RPBE//rev-vdW-DF2 gives CH₃N(C)CH(O)CHN(C)CH₃* → CH₃N(C)CHCHO* + CH₃NC* on Co(0001) a forward barrier E_a,fwd, referenced to the adsorbed reactant of 0.16 eV.
r²SCAN gives an O atom (neighbours Ga at 1.90 Å (which has 4 O), Ga at 1.94 Å (4 O), Zn at 2.00 Å (4 O), Zn at 2.22 Å (4 O); 2.38 Å from the defect) at an O vacancy with one H 2.4 Å away (charge -1; as H on metal; the missing O was bonded to 3 Ga; the metals nearest to the vacant site are Ga at 1.5 Å, Ga at 1.7 Å, Ga at 2.1 Å, Ga at 3.1 Å and Zn at 3.4 Å) in amorphous Ga-Zn oxide (Ga:Zn = 5:1) (remark: not checked against measurements; a learned potential made the glass; metals trap two of the electrons; without the cell's charged background, about 0.2 eV higher per unit of positive charge; with the core hole its sign may differ) an initial-state oxygen 1s core-electron binding energy minus its mean value in the film without defects of -0.27 eV and an initial-state O 1s core-level binding energy shift relative to the same atom in the defect-free structure of -0.47 eV.
rev-vdW-DF2 predicts that the band of the antisymmetric deformation of CH3 bonded to N (the lower in wavenumber of 2 such; 2 modes per cell) at the reacting site before the step NMe2* → NMe* + CH3* (earlier: NMe2 is adsorbed alone) on bare Mo(110) (1.1 nm² cell) (remark: not checked against measurements) has an infrared intensity per cell for polarization perpendicular to the surface of 0.0 km/mol.
r2SCAN+rVV10 gives a shorted capacitor of wurtzite Al0.75Y0.25N (0001) between Zr-ended ZrN(111) electrodes (8 cation planes thick, ordered alloy with zigzag chains of the rarer cation, rock-salt ZrN strained to fit the film, abrupt single-domain model, at the interface that the polarization points toward) (remark: not checked against measurements) a distance between the film's outermost cation plane and the first electrode plane of 2.53 angstrom, an interface-plane rumpling on the electrode side of 0.22 angstrom, an areal Bader charge density of the nearer half of the electrode of 2.37 e/nm², an average net Bader charge of the outermost N in the film of -2.29 e and a largest outward offset of the film's N from its terminal cation layer of -0.08 angstrom.